With HSE, we obtain for an O vacancy near the interface of HfO2/SiO2 on Si(001) (1.7 Å into the amorphous SiO2 from interface 3, the second interface of SiO2 with HfO2, at a site bonded to 2 Si) (remark: one site in one model; a metastable level; not converged with the cell's size; this method missed its lab check) a transition level above valence band of Si (+2/+1) of 1.01 eV, a transition level below conduction band of Si (+2/+1) of 0.11 eV, a transition level above valence band of amorphous HfO2 (+2/+1) of 4.23 eV, a transition level below conduction band of amorphous HfO2 (+2/+1) of 1.32 eV, a transition level above valence band of amorphous SiO2 (+2/+1) of 4.85 eV and a transition level below conduction band of amorphous SiO2 (+2/+1) of 2.63 eV.
Calculations on B on Si's site with added H near the interface of SiO2 on Si(001) (model 3) (3.5 Å into the Si from interface 1) with r²SCAN (remark: one site in one model; one charge is only metastable; its depth differs with its charge; the same calculation in HSE06 missed its lab check) yield a transition level above valence band of Si (-1/-2) of 1.19 eV.